B-Ta₂O₅, interstitial Cu; r2SCAN with HSE06 band edges (remark: a lower state may be missing; less sure for a partly filled d or f shell; the host's gap is unsure); triple donor level (2+/3+) above Ev: 1.32 eV; triple donor level (2+/3+) below Ec: 3.42 eV; double donor level (+/2+) above Ev: 2.40 eV; double donor level (+/2+) below Ec: 2.34 eV
substitutional N on the O site in amorphous In-Ga-O (In:Ga = 1:2), at an O site originally bonded to Ga at 1.84 Å, Ga at 1.88 Å, In at 2.17 Å; r²SCAN (remark: a learned potential made the glass; not checked against measurements, and a related check on crystals missed; one site in one model; includes a lasting rearrangement of the glass); transition level (-/+) above Ev: 0.97 eV
β-Si₃N₄, interstitial Ir, net spin 2 μB at charge +1 and 1 μB at charge 0; HISS (remark: this method missed its lab check); donor level (0/+) above Ev: 3.85 eV; donor level (0/+) below Ec: 2.78 eV
interstitial O in amorphous In-Ga oxide (In:Ga = 2:1), at a site where it rests at charge 0 as a peroxide ion, with O bonded to In at 2.14 Å, In at 2.15 Å, and O bonded to In at 2.27 Å, In at 2.28 Å, In at 2.63 Å; HSE06 (relaxed in HSE06) (remark: a learned potential made the glass; not checked against measurements, and a related check on crystals missed; one site in one model; includes a lasting rearrangement of the glass); transition level (2-/0) above Ev: 1.80 eV
single N-for-O substitution in an amorphous oxide with cation composition In:Ga:Zn = 5:1:6, at an O site originally bonded to Ga at 1.83 Å, Zn at 1.90 Å, In at 2.20 Å; r²SCAN (remark: a learned potential made the glass; not checked against measurements, and a related check on crystals missed; one site in one model); transition level (-/+) above Ev: 1.02 eV
HfO₂ (space group Pca2₁, orthorhombic), vanadium on the Hf site; G0W0 from r2SCAN + r2SCAN relaxation energies (remark: less sure for a partly filled d or f shell; the host's gap may be too narrow; not converged with the cell's size; not checked against measurements); donor level (0/+) above Ev: 2.06 eV
wurtzite GaN, interstitial O, in its lowest form at each charge; DD-r2SCAN (remark: not checked against measurements); transition level (2-/0) above Ev: 3.00 eV; pressure dependence of the (0/-2) level above EV, d(ET − EV)/dP: 1 meV/GPa; d[EC − ε(0/-2)]/dP: 37 meV/GPa
isolated Ti adatom on a free-standing β-As monolayer; dielectric-dependent range-separated hybrid r2SCAN (remark: such values missed their lab check); acceptor level (-/0) above Ev: 2.44 eV; acceptor level (-/0) below Ec: 0.65 eV; CTL (0/-1) w.r.t. vacuum: -3.86 eV
low quartz (SiO₂), Pd on the Si site, in its lowest form at each charge; r²SCAN (remark: the spin is unsure; not checked against measurements); acceptor level (-/0) above Ev: 2.31 eV; pressure dependence of the (0/-1) level above EV, d(ET − EV)/dP: 65 meV/GPa; d[EC − ε(0/-1)]/dP: 28 meV/GPa
W-substitutional Cu in freestanding ML 2H-WSe₂; r2SCAN+rVV10 with spin–orbit coupling (remark: such values missed their lab check); donor level (0/+) above Ev: -0.13 eV; donor level (0/+) below Ec: 1.54 eV; CTL (+1/0) w.r.t. vacuum: -5.22 eV; acceptor level (-/0) above Ev: 0.74 eV; acceptor level (-/0) below Ec: 0.67 eV; CTL (0/-1) w.r.t. vacuum: -4.35 eV
HfZrO₄ (space group P2₁, monoclinic), P on the Hf site, an ordered alloy; DD-RSH-CAM (remark: this method missed its lab check); transition level (-/+) above Ev: 4.10 eV; transition level (-/+) below Ec: 2.64 eV
bromine adatom on a free-standing trigonal-prismatic (2H) MoS₂ monolayer; dielectric-dependent range-separated hybrid r2SCAN (remark: such values missed their lab check); donor level (0/+) above Ev: 0.61 eV; donor level (0/+) below Ec: 2.14 eV; CTL (+1/0) w.r.t. vacuum: -6.05 eV; acceptor level (-/0) above Ev: 1.82 eV; acceptor level (-/0) below Ec: 0.94 eV; CTL (0/-1) w.r.t. vacuum: -4.84 eV
Te-substitutional Pd in freestanding ML 2H-MoTe₂; dielectric-dependent range-separated hybrid r2SCAN (remark: a charge is only barely stable; such values missed their lab check); donor level (0/+) above Ev: 0.08 eV; donor level (0/+) below Ec: 1.82 eV; CTL (+1/0) w.r.t. vacuum: -5.32 eV
monoclinic ZrO2 (space group P21/c), Si on Zr's site, net spin 1 μB at charge +1 and 0 μB at charge 0, in a metastable form at charge +1; DD-r2SCAN; donor level (0/+) above Ev: 1.10 eV; donor level (0/+) below Ec: 4.91 eV
4H-SiC (space group P63mc), Al on Si's site, in its lowest form at each charge; r²SCAN (remark: not checked against measurements); acceptor level (-/0) above Ev: 0.17 eV; pressure dependence of the (0/-1) level above EV, d(ET − EV)/dP: 1 meV/GPa; d[EC − ε(0/-1)]/dP: 2 meV/GPa; vs observed: SiC (4H, P63mc): defect level above the valence band 0.23 eV (for Al, acceptor)
V_Se in free-standing monolayer 2H-MoSe₂; r2SCAN+rVV10 with spin–orbit coupling (remark: such values missed their lab check); acceptor level (-/0) above Ev: 1.23 eV; acceptor level (-/0) below Ec: 0.23 eV; CTL (0/-1) w.r.t. vacuum: -4.25 eV
InAl₇N₈ (space group Cm, monoclinic), Bi on the Al site, an ordered alloy, on the 2a site with 4 N neighbours at a mean 1.91 Å; G0W0 from r2SCAN + r2SCAN relaxation energies (remark: spin-orbit coupling matters here, and is left out; a charge may not be stable; the host's gap may be too narrow; not converged with the cell's size; not checked against measurements); acceptor level (-/0) above Ev: 4.75 eV
zinc-blende GeSi, Ir on the Ge site; r2SCAN with HSE06 band edges (remark: spin-orbit coupling matters here, and is left out; less sure for a partly filled d or f shell; not converged with the cell's size); acceptor level (-/0) above Ev: 0.79 eV; acceptor level (-/0) below Ec: 0.30 eV
2H-WS2 (space group P63/mmc), Bi on W's site; DD-RSH-CAM (remark: not converged with the cell's size; spin-orbit coupling matters here, and is left out; a charge may not be stable; a lower state may be missing; this method missed its lab check); double acceptor level (2-/-) above Ev: 1.32 eV; double acceptor level (2-/-) below Ec: 0.30 eV
ZnInGaO₄ (space group R3m, rhombohedral), W on the Zn site; HSE06 (remark: spin-orbit coupling matters here, and is left out; less sure for a partly filled d or f shell; the host's gap may be too narrow); transition level (3+/4+) above Ev: 2.20 eV; transition level (3+/4+) below Ec: 0.84 eV; triple donor level (2+/3+) above Ev: 2.57 eV; triple donor level (2+/3+) below Ec: 0.46 eV
BN (space group F-43m), interstitial N, in its lowest form at each charge; DD-r2SCAN (remark: not checked against measurements); acceptor level (-/0) above Ev: 3.76 eV; pressure dependence of the (0/-1) level above EV, d(ET − EV)/dP: 6 meV/GPa; d[EC − ε(0/-1)]/dP: -2 meV/GPa
monoclinic Ga₂O₃, complex formed by C on the O site and interstitial Li, in its lowest form at each charge; DD-r2SCAN (remark: its two charges lie on unlike sites or axes; not checked against measurements); transition level (-/+) above Ev: 4.06 eV; pressure dependence of the (+1/-1) level above EV, d(ET − EV)/dP: 12 meV/GPa; d[EC − ε(+1/-1)]/dP: 33 meV/GPa
zircon (ZrSiO₄), interstitial Li; r2SCAN with HSE06 band edges + a polaron self-interaction correction (remark: a lower state may be missing; the host's gap may be too narrow); donor level (0/+) above Ev: 5.29 eV; donor level (0/+) below Ec: 1.16 eV
Si2N2O (space group Cmc21), C on N's site, in its lowest form at each charge; r²SCAN (remark: not checked against measurements); acceptor level (-/0) above Ev: 2.06 eV; pressure dependence of the (0/-1) level above EV, d(ET − EV)/dP: 17 meV/GPa; d[EC − ε(0/-1)]/dP: 50 meV/GPa